Calculated properties

Compound  System  Method  Remark  Integrated IR absorption intensity per cell, polarised along the surface normal [km/mol]
low-cristobalite SiO₂(101) (single-silanol coverage: 4.9 nm⁻²)  band of the Si-O stretch of OH bonded to Hf and Si (one mode per cell) at the reacting site after the step Si-O-H* + HfCl4 → Si-O-HfCl3* + HCl (earlier: SiCl4 binds at O-H and loses Cl as HCl, then H2O replaces the grafted group's Cl with OH, releasing HCl (three times)), cell area 1.6 nm²  r2SCAN+rVV10  not checked against measurements; the product may have lower forms  71